Computed values

Al3Sc (scandium trialuminide) [Pm-3m, cubic], unsupported (111) film with a thickness of 0.71 nm, made, slab of 3 atomic layers, ordered F adlayer (3.5 atoms/nm²) on the top surface, 300 K, transport along [10-1] by PBEsol on rescaled r²SCAN geometries (remark: not checked against measurements) -> ballistic Landauer conductance per unit width at μ − E_F = -0.2 eV 3.59 G₀/nm, ballistic Landauer conductance per unit width at μ − E_F = -0.1 eV 2.49 G₀/nm, ballistic Landauer conductance per unit width at μ − E_F = +0.1 eV 3.70 G₀/nm, ballistic Landauer conductance per unit width at μ − E_F = +0.2 eV 3.59 G₀/nm
solid In(CH2tBu)(acac)(Me) (CH2tBu has SMILES CC(C)(C)[CH2-]), molecular solid crystallizing in P21/c, primitive cell containing 4 formula units by PBE0-D4//rev-vdW-DF2 (remark: the same calculation in rev-vdW-DF2 missed its lab check on differences between like compounds) -> sublimation energy at 0 K without ZPE 97.4 kJ mol⁻¹, sublimation enthalpy ΔH_sub at 298 K 91.9 kJ mol⁻¹, van der Waals (D4) contribution to the static-lattice sublimation energy 101.0 kJ mol⁻¹
amorphous Ga2O3, metal with the most spin at an O vacancy (charge +1) by LAK on r²SCAN geometries (remark: not checked against measurements; a learned potential made the glass; the isotropic part lacks core polarization; such forms are almost never the stable ones; some sites may ionize in a larger cell; some sites aren't minima in HSE06) -> isotropic ⁶⁹Ga hyperfine coupling (mean over 35 sites where that is Ga) 2776 MHz, isotropic ⁶⁹Ga hyperfine coupling (lowest of 35 sites where that is Ga) 1100 MHz, isotropic ⁶⁹Ga hyperfine coupling (highest of 35 sites where that is Ga) 5475 MHz, scatter (1σ) of the isotropic ⁶⁹Ga hyperfine coupling (over 35 sites where that is Ga) 1073 MHz, isotropic ⁶⁹Ga hyperfine coupling (mean over the 26 sites where it's bonded to 3 O) 3052 MHz, isotropic ⁶⁹Ga hyperfine coupling (mean over the 8 sites where it's bonded to 4 O) 2016 MHz
amorphous HfO2 film surface with an areal OH density of 6.7/nm², reaction O-H* + Hf(NMe2)4 → O-Hf(NMe2)3* + HNMe2 (Hf(NMe2)4 = tetrakis(dimethylamido)hafnium) at a full inhibitor layer of trimethoxy(phenyl)silane (bound by SiPh(OMe)3 + H* → SiC8H11O2* + CH4O; 2.5 per nm²), less one molecule per cell,, slab cell with a surface area of 1.19 nm² by HSE06-D3(BJ)//r²SCAN+rVV10 (remark: not checked against measurements; a surface atom is drawn up, over an unknown barrier; one patch of a glass that a learned potential made; the reference layer relaxed to a lower form) -> energy change of reaction from isolated reactants to adsorbed products -0.80 eV, reaction energy between isolated reactants and isolated products -0.75 eV
bare α-Al2O3(0001), F atom (bonded to C; one of 3 alike) of intact adsorbed CF4, coverage 0.73 per nm² by PBEsol ΔSCF on r²SCAN+rVV10 geometries (remark: its lab check passed, but had no case like this) -> BE(F 1s) relative to E_vac of the surface prior to adsorption (single-line experimental calibration) 695.20 eV
the gas-phase dissociative electron attachment e⁻ + GaCp → Ga⁻ + Cp by r²SCAN-D4//ωB97X-D3(BJ) (remark: not checked against measurements; an atom's spin-orbit lowering may be too small) -> E_th (thermochemical, 0 K) 3.16 eV
Cl-covered Ge(110), reaction H2(g) + Cl* → H* + HCl(g) (exchange with a surface group; the two bonds swap partners) at a surface Ge atom, 1.36 nm² cell by rev-vdW-DF2//r²SCAN+rVV10 (remark: not checked against measurements; a higher saddle may lie on the way; includes the strain of a crowded layer) -> forward reaction barrier from the adsorbed state 1.62 eV, ΔE‡ measured from the infinitely separated reactants 1.47 eV, reverse activation energy from the adsorbed products 1.53 eV
Sr-doped wurtzite ZnO with Sr on 16.7% of cation sites, zero external stress, random alloy modelled by one Zn40Sr8O48 SQS by HSE (remark: not checked against measurements) -> piezoelectrically stiffened longitudinal sound velocity along the c axis 5.80 km s⁻¹